Computed values

DFT-LDA gives a (001) film of CoO (about 12 Å thick, with Mg for the outermost Co) a mean density of states in a window of roughly ±0.2 eV centred on EF of 1.224 states/eV per atom, a spin polarization ratio near the Fermi energy of -68.22 % and a maximum local spin moment of 2.492 μ_B.
PET-OMAD-S (machine-learned potential) gives the (010) surface plane of Al3As2Sb (#44) (film 6.3 angstroms in thickness) a surface formation energy of 0.79 J m-2.
PET-OMAD-S (machine-learned potential) gives Ga6P3Sb2As (#5) a Voigt–Reuss–Hill shear modulus of 37.00 GPa, a Young's modulus (Voigt–Reuss–Hill average) of 93.12 GPa, a highest zone-center phonon frequency of the computed cell of 336.2 1/cm, a Ga2PSb–Ga2PAs mixing energy (P-4m2 endmembers as reference) of 3.954 meV atom⁻¹, a Voigt-Reuss-Hill Poisson ratio ν_VRH of 0.258 and a Vickers hardness (empirical model) of 5.587 GPa.
r2SCAN meta-GGA predicts that the (110) surface plane of Heusler VMn2Al (film 8.1 angstroms in thickness) (remark: doubtful) has a total magnetic moment per atom of 0.95 μB/atom.
DFT (PBE) predicts that MgGeO3 (R32) has an electron band mass of 0.29 m_e.
r2SCAN meta-GGA predicts that the neutral magnesium self-interstitial in double perovskite barium magnesium tungstate (#225) (30-atom supercell) (remark: doubtful) has a total spin moment per cell of 2 μ_B and a maximum local spin moment of 0.772 μ_B.
MACE-MPA-0 (machine-learned potential) gives Zn2SeTe (P2) an enthalpy of formation of -0.43 eV per atom.
DFT (PBE) predicts that an indium dopant on a gold site in ScAuGe (#186) (sublattice concentration 1/12) (remark: doubtful) has a mean density of states in a window of roughly ±0.4 eV centred on EF of 0.359 states/eV per atom.